Task: estimate the DFT-r2SCAN result for HgCu2GeSeS2Te (space group Cm).
Answer: volume 23 Å³/atom